Within optB88-vdW//r2SCAN+rVV10, tetrakis(dimethylamido)hafnium adsorbed on a full inhibitor layer of acetic acid (bound by AcOH + OH* → C2H3O2* + H2O; 3.4 per nm²) on amorphous SiO2 surface with an OH density of 4.1 nm⁻² (1.45 nm² cell) (remark: not checked against measurements; one patch of a glass that a learned potential made; the slab has a lower form) is found to have a molecular adsorption energy (negative if bound) of -1.27 eV.

Mo(CO)6 adsorbed on a full inhibitor layer of butanal (bound by butanal → C4H7O* + ½ H2; 4.0 per nm²), less one molecule per cell, on clean W(110) (1.48 nm² cell) was studied in optB88-vdW//r2SCAN+rVV10 (remark: not checked against measurements), where its molecular adsorption energy (negative if bound) equals -0.81 eV.